First-principles data

crystal & system & method & remark & monolayer height, measured from the uncoated surface's highest atom to the molecules' highest atom with H omitted [Å] \\
\hline
bare θ-TaN(0001), ending in Ta & ordered monolayer of the phosphonic acid C12H27O3P (R-PO(OH)2 → RPO3H* + ½ H2, R = dodecyl), 3.84 molecules/nm², 2 per cell & rev-vdW-DF2 & this kind of calculation missed its lab check; a head's P has sunk onto the metal, so it's no plain phosphonate; a packing with broken molecules is lower, so the layer may not last; a proton has passed between the heads, so the equation gives their average form & 13.4 \\
bare Rh(111) & ordered monolayer of the thiol C10H5F17S (R-SH → RS* + ½ H2, R = 1H,1H,2H,2H-perfluorodecyl), 3.22 molecules per nm², 2 per cell & rev-vdW-DF2 & this kind of calculation missed its lab check & 13.1 \\
bare monoclinic HfO2(-111) & ordered monolayer of the carboxylic acid C8H8O2 (R-COOH → RCOO* + H*, R = benzyl, H* on a surface anion), 2.29 molecules per nm², 1 per cell & rev-vdW-DF2 & this kind of calculation missed its lab check & 3.4 \\
clean GaN(10-10) surface & ordered monolayer of the phosphonic acid C10H6F17O3P (R-PO(OH)2 → RPO3H* + H*, R = 1H,1H,2H,2H-perfluorodecyl, H* on a surface anion), 2.43 molecules/nm², 2 per cell & rev-vdW-DF2 & this kind of calculation missed its lab check; protons moved, so the layer isn't quite the equation's product & 11.1 \\
bare Ta(110) surface & ordered monolayer of the phosphonic acid C4H11O3P (R-PO(OH)2 → RPO3* + H2, R = butyl), 3.72 molecules/nm², 2 per cell & rev-vdW-DF2 & this kind of calculation missed its lab check & 6.2 \\
bare AlN(10-10) & ordered monolayer of the amine C10H6F17N (R-NH2 → RNH2*, R = 1H,1H,2H,2H-perfluorodecyl), 3.24 molecules per nm², 1 per cell & rev-vdW-DF2 & this kind of calculation missed its lab check; protons moved, so the layer isn't quite the equation's product & 12.9 \\
uncovered (110) surface of TiO2 with the rutile structure & ordered monolayer of the sulfonic acid C6H6O3S (R-SO3H → RSO3* + H*, R = phenyl, H* on a surface anion), 3.49 molecules/nm², 2 per cell & rev-vdW-DF2 & this kind of calculation missed its lab check; sensitive to the slab's thickness & 5.3 \\
bare wurtzite ZnO(10-10) & ordered monolayer of the carboxylic acid C12H24O3 (R-COOH → RCOO* + H*, R = 11-hydroxyundecyl, H* on a surface anion), 2.98 molecules per nm², 1 per cell & rev-vdW-DF2 & this kind of calculation missed its lab check & 9.6 \\
clean β-Ga2O3(010) slab & ordered monolayer of the phosphonic acid C12H27O3P (R-PO(OH)2 → RPO3H* + H*, R = dodecyl, H* on a surface anion), 1.46 molecules/nm², 1 per cell & rev-vdW-DF2 & this kind of calculation missed its lab check; protons moved, so the layer isn't quite the equation's product & 6.4 \\
clean NiAl(110) surface & ordered monolayer of the thiol C6H6S (R-SH → RS* + ½ H2, R = phenyl), 4.33 molecules/nm², 2 per cell & rev-vdW-DF2 & this kind of calculation missed its lab check & 5.7 \\
bare Au(111) surface & ordered monolayer of the sulfonic acid C8H18O3S (R-SO3H → RSO3* + ½ H2, R = octyl), 3.92 molecules/nm², 2 per cell & rev-vdW-DF2 & this kind of calculation missed its lab check; without the herringbone reconstruction & 10.4 \\